Calculated properties

compound & case & method & remark & result \\
\hline
SiH2Br2 adsorbed on Mo(111) & - & optB88-vdW//rev-vdW-DF2 & the same calculation in rev-vdW-DF2 missed its lab check; some starts fell apart, so it may be short-lived & energy of adsorption (negative = exothermic) -0.94 eV; ΔE_f (vs. HBr(g), SiH4(g), H2(g)) -2.51 eV \\
SiMe3(NMe2) adsorbed on amorphous HfO2 with 6.7 OH per nm² & associative (non-dissociative) adsorption at 0.84 nm⁻² & RPA+rSE@PBEsol//r²SCAN+rVV10 & not checked against measurements; one small patch, and a learned potential made the glass & adsorption energy, defined as E(adsorbate/surface) − E(surface) − E(free adsorbate) -1.21 eV \\